Calculated properties

With SevenNet-l3i5 (machine-learned potential), we obtain for substitutional Ta on the Zr site in ZrTiIr₂Co₂Zn₂ (P4̄m2) (1 in 4) a substitution energy E_sub of 0.1 eV.

Calculations on substitutional O on the F site (next to 2 Cd) in Rb₂MgCdF₆ (P4/mmm) (1 in 18) with GGA-PBEsol yield a substitution energy E_sub of 3.9 eV.

Calculations on substitutional In on the Zn site (5-fold site) in BaPtZn₃ (I4mm) (1 in 15) with PET-OMAD-S (machine-learned potential) yield a substitution energy E_sub of -0.1 eV.

Calculations on Bi substituting for Hf in HfTe3 (P21/m) (1 in 8) with optB88-vdW (remark: doubtful: it includes the strain energy of another functional's geometry) yield a substitution energy E_sub of 3.1 eV.

Calculations on Ta substituting for Hf in HfTiNi2Ge4 (P4mm) (1 in 4) with optB88-vdW (remark: doubtful: it includes the strain energy of another functional's geometry) yield a substitution energy E_sub of 1.2 eV.

With GGA-PBEsol, we obtain for substitutional Cu on the Au site in BaAgAuS₂ (C2/m) (1 in 6) a substitution energy E_sub of -0.1 eV.

With PET-MAD-S 1.6 (machine-learned potential), we obtain for Sn substituting for Zr in ScHfZr2N (P2/m) (1 in 12) a substitution energy E_sub of 0.8 eV.

With HSE, we obtain for substitutional Ag on the Mg site in MgCd₂HgS₄ (Pm) (1 in 4) (remark: doubtful: it includes the strain energy of another functional's geometry) a substitution energy E_sub of 4.2 eV.

Calculations on substitutional In on the Sr site (6-fold site) in tristrontium silicate (P4/ncc) (1 in 12) with r2SCAN+D3(BJ) yield a substitution energy E_sub of 4.7 eV.

With r²SCAN, we obtain for substitutional W on the Cr site in YCr₄Cu₃O₁₂ (Im3̄) (1 in 8) (remark: doubtful) a substitution energy E_sub of -1.7 eV.

With r²SCAN, we obtain for Ta substituting for Mo in Mo3Te4 (R-3) (1 in 12) a substitution energy E_sub of 0.1 eV.

Calculations on substitutional O on the N site in Sr₃NBi (P6₃/mmc) (1 in 6) with HSE (remark: doubtful: it includes the strain energy of another functional's geometry) yield a substitution energy E_sub of -3.2 eV.

With HSE, we obtain for substitutional Bi on the W site in wolframite-type zinc tungstate (1 in 8) (remark: doubtful: it includes the strain energy of another functional's geometry) a substitution energy E_sub of 8.9 eV.

Calculations on Pt substituting for Ag in AuAg2 (I4/mmm) (1 in 18) with AM05 (remark: doubtful: it includes the strain energy of another functional's geometry) yield a substitution energy E_sub of -0.1 eV.

Calculations on Al substituting for In in PdAu3In (C2/c) (1 in 6) with HSE (remark: doubtful: it includes the strain energy of another functional's geometry) yield a substitution energy E_sub of -0.3 eV.

Calculations on substitutional F on the O site in YCu₃O₄ (Pm3̄n) (1 in 16) with SevenNet-l3i5 (machine-learned potential) yield a substitution energy E_sub of -0.7 eV.

With DFT-LDA, we obtain for Sb substituting for Pb (site 3 of 4) in Pb4SeTe3 (Pm) (1 in 16) a substitution energy E_sub of 1.1 eV.

Calculations on substitutional C on the N site in Li₇AuN₂ (Cmmm) (1 in 12) with HSE yield a substitution energy E_sub of 3.7 eV.

With DFT-LDA, we obtain for substitutional Ir on the Co site (8-fold site) in Co₃Cu₂Al₈ (Cmmm) (1 in 6) (remark: doubtful: it includes the strain energy of another functional's geometry) a substitution energy E_sub of -0.8 eV.

With GGA-PBEsol, we obtain for substitutional Si on the Ga site (4-fold site) in In₄Ga₂N₅As (P1) (1 in 4) a substitution energy E_sub of -0.3 eV.

With DFT-LDA, we obtain for P substituting for S (next to 3 Hg and 1 Zn) in HgZn3S3Te (P3m1) (1 in 12) (remark: doubtful: it includes the strain energy of another functional's geometry) a substitution energy E_sub of 1.2 eV.

With PET-OMat-S (machine-learned potential), we obtain for substitutional Hg on the Al site (site 4 of 6) in Al₆P₃AsSb₂ (P3m1) (1 in 18) a substitution energy E_sub of 1.1 eV.

Calculations on Ti substituting for W in WMn4Ru (F-43m) (1 in 4) with GGA-PBEsol yield a substitution energy E_sub of -0.4 eV.

With vdW-DF2, we obtain for substitutional Sb on the S site in Nb₂W₂STe₇ (P3m1) (1 in 4) (remark: doubtful: it includes the strain energy of another functional's geometry) a substitution energy E_sub of 1.7 eV.